Relaxed structures from a DFT study of a free-standing (110) film of 6 cation layers cut from rutile (P42/mnm) TiO2; 2×1 cell, bare, doped with 1 Zn for Ti and 1 O vacancy per 38 Å² cell

They can include metastable forms, forms that only their symmetry keeps from distorting, and reference structures, such as a clean host or a free molecule. Many lattices were held, and may come from another functional. Learned potentials proposed many of the starting structures, and made any amorphous part.

A film (47 O, 23 Ti and 1 Zn atoms), relaxed in r2SCAN+rVV10:
71
Lattice="5.9013 0 0 0 6.4826 0 0 0 32.9" pbc="T T F"
O 0.021 3.234 7.008
O 2.972 3.234 7.009
Ti 1.495 3.234 8.067
Ti 4.447 3.234 8.067
O 1.497 1.214 8.184
O 4.447 1.214 8.184
O 1.497 5.254 8.184
O 4.447 5.254 8.184
Ti 0.021 6.475 8.527
Ti 2.972 6.475 8.526
O 0.022 3.234 9.557
O 2.972 3.234 9.556
O 0.022 6.476 10.316
O 2.972 6.476 10.316
Ti 0.022 3.235 11.377
Ti 2.972 3.235 11.372
O 1.498 1.95 11.558
O 4.448 1.95 11.558
O 1.497 4.519 11.558
O 4.447 4.519 11.557
Ti 1.497 6.477 11.723
Ti 4.447 6.477 11.722
O 0.021 6.475 12.871
O 2.973 6.475 12.872
O 0.022 3.235 13.554
O 2.974 3.235 13.552
Ti 1.503 3.234 14.727
Ti 4.445 3.234 14.728
O 1.497 1.255 14.851
O 4.448 1.255 14.853
O 1.497 5.213 14.853
O 4.448 5.213 14.856
Ti 0.021 6.476 15.002
Ti 2.971 6.476 15.004
O 0.023 3.232 16.091
O 2.971 3.233 16.102
O 0.025 6.479 16.866
O 2.968 6.481 16.867
Ti 0.02 3.237 17.943
Ti 2.971 3.237 17.985
O 1.496 1.967 18.108
O 4.449 1.966 18.099
O 1.495 4.507 18.098
O 4.449 4.507 18.088
Ti 1.494 6.478 18.231
Ti 4.445 6.478 18.221
O 0.014 6.476 19.418
O 2.975 6.468 19.414
O 0.013 3.252 20.039
O 2.987 3.248 20.078
Ti 1.449 3.248 21.248
Ti 4.476 3.254 21.23
O 1.502 1.27 21.358
O 4.431 1.27 21.417
O 1.488 5.216 21.396
O 4.446 5.217 21.437
Ti 0.021 0.019 21.548
Ti 2.961 0.009 21.541
O 0.05 3.209 22.53
O 2.965 3.247 22.648
O 0.068 0.046 23.429
O 2.863 0.005 23.425
Zn 5.859 3.296 24.419
Ti 3.185 3.439 24.399
O 4.403 4.668 24.705
Ti 1.427 6.082 24.844
Ti 4.376 0.176 24.875
O 4.368 2.084 24.857
O 1.55 4.144 25.02
O 0.024 0.062 25.892
O 2.826 0.121 25.883

A film (47 O, 23 Ti and 1 Zn atoms), relaxed in r2SCAN+rVV10:
71
Lattice="5.9013 0 0 0 6.4826 0 0 0 32.8" pbc="T T F"
O 0.001 3.261 6.994
O 2.952 3.261 6.995
O 1.476 1.239 8.149
O 4.428 1.239 8.15
Ti 1.476 3.26 8.054
Ti 4.428 3.26 8.054
O 1.476 5.282 8.152
O 4.428 5.282 8.152
Ti 0.001 0.019 8.485
Ti 2.952 0.019 8.488
O 0.001 3.26 9.544
O 2.952 3.26 9.54
O 0.001 0.02 10.279
O 2.952 0.02 10.278
Ti 0.001 3.255 11.374
Ti 2.951 3.255 11.363
O 1.477 1.974 11.533
O 4.426 1.974 11.532
O 1.477 4.549 11.531
O 4.425 4.549 11.531
Ti 1.471 0.011 11.673
Ti 4.432 0.011 11.673
O 0.001 0.019 12.827
O 2.952 0.019 12.831
O 0 3.265 13.534
O 2.951 3.265 13.528
Ti 1.482 3.264 14.729
Ti 4.413 3.264 14.729
O 1.477 1.28 14.806
O 4.424 1.28 14.807
O 1.478 5.248 14.809
O 4.424 5.248 14.81
Ti 2.947 0.023 14.89
Ti 5.898 0.023 14.947
O 0.001 3.264 16.076
O 2.951 3.264 16.082
O 0.001 0.026 16.808
O 2.949 0.025 16.807
Ti 2.948 3.262 18.037
Ti 5.9 3.265 17.955
Ti 1.509 0.021 18.12
Ti 4.389 0.022 18.116
O 1.471 1.99 18.063
O 4.43 1.989 18.061
O 1.471 4.542 18.061
O 4.43 4.543 18.059
O 2.951 0.024 19.337
O 5.9 0.025 19.346
O 2.954 3.269 20.038
O 5.897 3.269 20.028
Ti 5.898 0.027 21.23
O 1.471 1.284 21.34
O 4.425 1.285 21.34
Ti 1.407 3.268 21.311
Ti 4.442 3.268 21.262
O 1.471 5.253 21.343
O 4.426 5.253 21.344
Ti 2.947 0.027 21.524
O 5.9 3.269 22.543
O 2.948 3.269 22.607
O 0 0.032 23.323
O 2.95 0.032 23.38
Ti 2.951 3.272 24.439
Ti 1.34 0.03 24.595
Ti 4.56 0.034 24.593
Zn 5.9 3.276 24.584
O 1.613 1.937 24.839
O 4.295 1.942 24.837
O 1.606 4.605 24.836
O 4.287 4.61 24.837
O 5.9 0.031 25.806

A film (47 O, 23 Ti and 1 Zn atoms), relaxed in r2SCAN+rVV10:
71
Lattice="5.9013 0 0 0 6.4826 0 0 0 33" pbc="T T F"
O 2.939 3.224 7.015
O 5.89 3.224 7.015
Ti 1.465 3.224 8.074
Ti 4.415 3.224 8.074
O 1.464 1.204 8.185
O 4.414 1.204 8.185
O 1.464 5.244 8.186
O 4.414 5.244 8.186
Ti 2.939 6.466 8.527
Ti 5.89 6.465 8.529
O 2.939 3.224 9.564
O 5.89 3.224 9.563
O 2.939 6.466 10.317
O 5.89 6.466 10.318
Ti 2.94 3.225 11.382
Ti 5.891 3.225 11.381
O 1.464 1.94 11.565
O 4.415 1.94 11.564
O 1.464 4.508 11.564
O 4.415 4.508 11.564
Ti 1.466 6.467 11.725
Ti 4.413 6.467 11.724
O 2.939 6.465 12.87
O 5.89 6.465 12.873
O 2.939 3.223 13.566
O 5.89 3.223 13.566
Ti 1.464 3.223 14.739
Ti 4.415 3.223 14.74
O 1.462 1.245 14.855
O 4.416 1.245 14.856
O 1.462 5.201 14.854
O 4.416 5.201 14.855
Ti 2.939 6.464 15.017
Ti 5.89 6.465 14.989
O 2.939 3.223 16.115
O 5.89 3.223 16.117
O 2.937 6.463 16.861
O 5.89 6.464 16.861
Ti 2.94 3.222 17.979
Ti 5.89 3.222 17.983
O 1.465 1.955 18.12
O 4.413 1.955 18.117
O 1.464 4.489 18.12
O 4.412 4.489 18.117
Ti 1.441 6.464 18.228
Ti 4.432 6.464 18.223
O 2.94 6.463 19.406
O 5.886 6.463 19.394
O 2.945 3.221 20.117
O 5.885 3.221 20.11
Ti 1.462 3.215 21.281
Ti 4.417 3.215 21.281
O 1.455 1.26 21.385
O 4.423 1.254 21.413
O 1.456 5.181 21.385
O 4.423 5.187 21.414
Ti 2.945 6.456 21.432
Ti 5.898 6.46 21.679
O 2.94 3.22 22.691
O 5.892 3.221 22.662
O 2.899 6.464 23.302
O 0.037 6.462 23.475
Ti 2.97 3.221 24.512
Ti 5.875 3.223 24.48
Ti 1.74 6.463 24.707
Zn 4.396 6.464 24.689
O 1.451 1.981 24.846
O 4.436 2.014 24.843
O 4.436 4.429 24.844
O 1.452 4.463 24.844
O 2.866 6.463 25.985

A film (47 O, 23 Ti and 1 Zn atoms), relaxed in r2SCAN+rVV10:
71
Lattice="5.9013 0 0 0 6.4826 0 0 0 33.2" pbc="T T F"
O 2.938 3.24 6.984
O 5.888 3.24 6.984
Ti 1.463 3.24 8.042
Ti 4.413 3.24 8.042
O 1.462 1.22 8.154
O 4.413 1.22 8.154
O 1.462 5.26 8.154
O 4.413 5.26 8.154
Ti 2.938 6.482 8.496
Ti 5.888 6.482 8.496
O 2.938 3.24 9.532
O 5.889 3.24 9.533
O 2.938 6.482 10.285
O 5.889 6.482 10.285
Ti 2.938 3.24 11.35
Ti 5.888 3.24 11.351
O 1.463 1.957 11.533
O 4.414 1.957 11.533
O 1.463 4.524 11.533
O 4.413 4.524 11.533
Ti 1.462 6.481 11.692
Ti 4.414 6.481 11.692
O 2.939 6.482 12.841
O 5.889 6.482 12.838
O 2.94 3.24 13.534
O 5.891 3.24 13.535
Ti 1.464 3.24 14.707
Ti 4.411 3.24 14.707
O 1.468 1.263 14.823
O 4.413 1.263 14.822
O 1.468 5.218 14.822
O 4.413 5.218 14.821
Ti 2.938 6.481 14.965
Ti 5.889 6.482 14.975
O 2.941 3.241 16.085
O 5.892 3.241 16.084
O 2.94 6.48 16.834
O 5.891 6.48 16.818
Ti 5.894 3.239 17.942
Ti 2.943 3.24 17.953
O 1.465 1.974 18.086
O 4.417 1.974 18.086
O 1.466 4.506 18.09
O 4.415 4.506 18.09
Ti 1.478 0 18.193
Ti 4.406 0 18.192
O 5.892 6.482 19.311
O 2.941 0.005 19.418
O 2.941 3.237 20.079
O 5.891 3.238 20.091
Ti 1.466 3.338 21.235
Ti 4.415 3.339 21.235
Zn 5.892 0.014 21.266
O 1.53 1.301 21.533
O 4.351 1.301 21.534
O 1.513 5.146 21.516
O 4.37 5.146 21.516
Ti 2.941 0.131 21.567
O 2.94 3.233 22.71
O 5.891 3.217 22.697
O 2.941 6.471 23.624
Ti 2.941 3.23 24.431
Ti 5.891 3.218 24.442
O 1.457 1.975 24.8
O 4.424 1.975 24.799
O 1.452 4.478 24.798
O 4.429 4.478 24.799
Ti 1.606 6.464 25.021
Ti 4.275 6.464 25.021
O 5.891 6.473 25.803
O 2.94 6.462 26.216

A film (47 O, 23 Ti and 1 Zn atoms), relaxed in r2SCAN+rVV10:
71
Lattice="5.9013 0 0 0 6.4826 0 0 0 33" pbc="T T F"
O 2.937 3.216 7.014
O 5.888 3.216 7.014
Ti 1.462 3.215 8.072
Ti 4.413 3.215 8.072
O 1.461 1.196 8.192
O 4.412 1.196 8.193
O 1.462 5.235 8.196
O 4.412 5.235 8.196
Ti 2.937 6.457 8.537
Ti 5.888 6.457 8.538
O 2.936 3.214 9.562
O 5.887 3.214 9.562
O 2.935 6.46 10.326
O 5.888 6.46 10.326
Ti 2.937 3.219 11.378
Ti 5.887 3.219 11.378
O 1.461 1.933 11.572
O 4.412 1.933 11.569
O 1.46 4.501 11.564
O 4.411 4.501 11.561
Ti 1.462 6.461 11.737
Ti 4.411 6.461 11.734
O 2.937 6.453 12.882
O 5.886 6.453 12.883
O 2.939 3.228 13.562
O 5.884 3.228 13.563
Ti 1.461 3.222 14.73
Ti 4.411 3.223 14.733
O 1.461 1.244 14.848
O 4.41 1.244 14.858
O 1.459 5.199 14.876
O 4.412 5.199 14.885
Ti 2.935 6.466 15.033
Ti 5.888 6.468 15.02
O 2.93 3.209 16.108
O 5.892 3.204 16.108
O 2.921 0.015 16.884
O 5.898 0.02 16.88
Ti 2.94 3.243 17.965
Ti 5.884 3.236 17.962
O 4.408 1.974 18.146
O 1.457 4.507 18.101
O 4.413 4.51 18.053
O 1.464 1.976 18.179
Ti 1.444 6.475 18.259
Ti 4.412 6.471 18.255
O 5.867 6.444 19.421
O 2.947 6.441 19.452
O 5.834 3.347 20.078
O 2.999 3.377 20.077
Ti 4.409 2.965 21.244
Ti 1.457 3.476 21.182
O 4.35 1.199 21.309
O 1.489 5.274 21.342
O 1.481 1.517 21.463
Zn 0.013 0.11 21.588
Ti 2.695 0.234 21.571
O 3.029 3.431 22.579
O 5.802 3.43 22.566
O 2.973 6.457 23.304
O 5.838 6.424 23.488
Ti 2.94 3.306 24.399
Ti 5.875 3.328 24.386
O 1.447 2.073 24.614
O 4.41 2.071 24.667
O 1.462 4.492 24.778
Ti 4.45 0.047 24.862
Ti 1.399 0.053 24.861
O 4.398 4.482 24.853
O 2.911 0.089 25.866
O 5.886 0.1 25.986

A film (47 O, 23 Ti and 1 Zn atoms), relaxed in r2SCAN+rVV10:
71
Lattice="5.9013 0 0 0 6.4826 0 0 0 33.3" pbc="T T F"
O 2.941 3.251 7.023
O 5.892 3.251 7.023
Ti 1.466 3.251 8.083
Ti 4.416 3.251 8.083
O 1.467 1.229 8.173
O 4.415 1.229 8.174
O 1.467 5.273 8.174
O 4.416 5.273 8.174
Ti 2.941 0.01 8.503
Ti 5.892 0.01 8.51
O 2.941 3.251 9.57
O 5.892 3.251 9.568
O 2.941 0.01 10.3
O 5.893 0.01 10.299
Ti 2.942 3.251 11.4
Ti 5.893 3.251 11.397
O 1.466 1.963 11.556
O 4.418 1.963 11.553
O 1.466 4.54 11.555
O 4.417 4.54 11.553
Ti 1.477 0.01 11.691
Ti 4.408 0.01 11.688
O 2.944 0.01 12.846
O 5.892 0.01 12.851
O 2.946 3.253 13.55
O 5.891 3.252 13.549
O 1.464 1.267 14.823
O 4.423 1.267 14.833
Ti 1.464 3.254 14.761
Ti 4.418 3.253 14.752
O 1.464 5.238 14.824
O 4.424 5.238 14.833
Ti 5.893 0.016 14.872
Ti 2.94 0.008 14.979
O 2.937 3.252 16.092
O 5.9 3.252 16.098
O 0.007 0.013 16.826
O 2.931 0.012 16.831
O 4.416 1.966 18.042
Ti 2.946 3.255 18.017
Ti 5.896 3.262 18.038
O 4.415 4.541 18.041
Ti 1.401 0.019 18.14
Ti 4.475 0.019 18.101
O 1.471 1.978 18.102
O 1.469 4.529 18.1
O 2.95 0.011 19.36
O 5.887 0.013 19.373
O 3.039 3.254 20.016
O 5.796 3.254 20.024
Ti 2.956 0.013 21.157
Ti 4.409 3.254 21.191
Zn 1.471 3.254 21.278
O 1.502 1.221 21.542
O 4.395 1.261 21.523
O 4.396 5.247 21.524
O 1.501 5.286 21.542
Ti 0.066 0.013 21.721
O 5.846 3.254 22.74
O 3.011 3.255 22.754
O 5.896 0.014 23.649
Ti 0.002 3.255 24.439
Ti 2.963 3.255 24.461
O 1.492 1.981 24.808
O 4.428 1.983 24.849
O 1.491 4.529 24.808
O 4.428 4.527 24.848
Ti 1.359 0.014 25.094
Ti 4.562 0.014 25.108
O 2.955 0.014 25.91
O 0.017 0.014 26.277

A film (47 O, 23 Ti and 1 Zn atoms), relaxed in r2SCAN+rVV10:
71
Lattice="5.9013 0 0 0 6.4826 0 0 0 32.9" pbc="T T F"
O 0.003 3.208 7.004
O 2.95 3.208 7.005
Ti 1.476 3.195 8.065
Ti 4.428 3.194 8.063
O 1.476 1.172 8.165
O 4.428 1.171 8.155
O 1.477 5.212 8.214
O 4.427 5.212 8.207
Ti 2.952 6.443 8.526
Ti 5.901 6.441 8.533
O 2.959 3.168 9.553
O 5.898 3.171 9.553
O 2.961 0.002 10.316
O 5.89 6.479 10.322
Ti 0.006 3.21 11.371
Ti 2.95 3.206 11.369
O 1.479 4.502 11.49
O 4.427 4.5 11.53
O 1.476 1.931 11.588
O 4.431 1.933 11.619
Ti 1.477 6.441 11.721
Ti 4.416 6.441 11.731
O 0.011 6.412 12.901
O 2.934 6.408 12.861
O 2.91 3.331 13.534
O 0.067 3.356 13.533
Ti 1.484 2.948 14.733
Ti 4.432 3.453 14.651
O 1.416 1.149 14.757
O 4.468 5.269 14.81
O 4.455 1.468 14.866
Zn 2.986 0.083 14.967
Ti 5.666 0.22 14.988
O 0.093 3.374 16.027
O 2.884 3.365 16.021
O 0.02 6.471 16.785
O 2.91 6.451 16.897
Ti 0.001 3.285 17.925
Ti 2.944 3.276 17.927
O 1.474 2.009 18.028
O 4.427 2.009 17.981
Ti 1.526 0.026 18.15
O 1.471 4.517 18.125
O 4.429 4.519 18.064
Ti 4.414 0.029 18.212
O 2.959 0.046 19.394
O 5.877 0.037 19.362
O 2.954 3.225 20.028
O 5.89 3.225 20.033
Ti 1.47 3.254 21.183
Ti 4.421 3.253 21.199
O 1.472 5.195 21.331
O 4.418 5.195 21.343
O 1.47 1.289 21.363
O 4.419 1.29 21.377
Ti 2.944 0.01 21.537
Ti 5.895 0.01 21.513
O 2.94 3.25 22.589
O 0 3.251 22.589
O 5.898 6.466 23.343
O 2.943 6.466 23.354
Ti 2.944 3.235 24.382
Ti 5.896 3.236 24.381
O 1.469 2.013 24.714
O 4.42 2.013 24.71
O 1.469 4.452 24.735
O 4.42 4.452 24.731
Ti 1.468 6.474 24.835
Ti 4.421 6.474 24.835
O 2.945 6.48 25.894
O 5.895 6.48 25.896

A film (47 O, 23 Ti and 1 Zn atoms), relaxed in r2SCAN+rVV10:
71
Lattice="5.9013 0 0 0 6.4826 0 0 0 33" pbc="T T F"
O 2.917 3.241 7.02
O 5.865 3.241 6.98
Ti 1.416 3.241 8.057
Ti 4.417 3.241 8.06
O 1.439 1.221 8.186
O 4.395 1.221 8.192
O 1.439 5.262 8.186
O 4.395 5.261 8.192
Ti 2.918 0 8.528
Ti 5.87 0 8.547
O 2.911 3.241 9.497
O 5.867 3.241 9.596
O 2.914 0 10.319
O 5.879 0 10.34
Ti 2.918 3.242 11.234
Ti 5.869 3.242 11.529
O 1.49 1.975 11.628
O 4.343 1.971 11.603
O 1.489 4.508 11.628
O 4.342 4.513 11.602
Ti 4.4 0.001 11.745
Ti 1.459 0.001 11.756
O 2.936 0 12.877
O 5.874 0 12.874
O 5.799 3.243 13.521
O 1.491 1.242 14.854
O 4.418 1.292 14.851
Zn 1.466 3.242 14.906
O 1.491 5.243 14.856
O 4.418 5.193 14.852
Ti 0.05 0 15.025
Ti 2.942 0.003 15.042
Ti 4.675 3.243 14.987
O 3.044 3.242 16.098
O 5.89 3.242 16.27
O 0.004 0.003 16.907
O 2.972 0.003 16.92
Ti 2.978 3.243 17.924
O 1.503 1.987 18.169
O 4.44 1.982 18.206
Ti 0.026 3.25 18.18
O 1.502 4.501 18.168
O 4.44 4.507 18.205
Ti 1.501 0.006 18.29
Ti 4.449 0.006 18.276
O 0.025 0.003 19.466
O 2.962 0.003 19.47
O 0.023 3.246 20.183
O 2.966 3.246 20.186
Ti 1.514 3.249 21.338
Ti 4.426 3.249 21.33
O 1.493 1.29 21.479
O 4.446 1.29 21.474
O 1.493 5.202 21.48
O 4.446 5.202 21.475
Ti 2.969 0.007 21.646
Ti 0.018 0.007 21.651
O 0.017 3.246 22.736
O 2.973 3.246 22.733
O 0.018 0.005 23.473
O 2.97 0.005 23.47
Ti 0.019 3.246 24.519
Ti 2.97 3.246 24.531
O 1.497 2.026 24.862
O 4.443 2.026 24.863
O 1.497 4.467 24.861
O 4.443 4.467 24.863
Ti 1.495 0.005 24.961
Ti 4.445 0.005 24.961
O 0.02 0.005 26.02
O 2.97 0.005 26.02
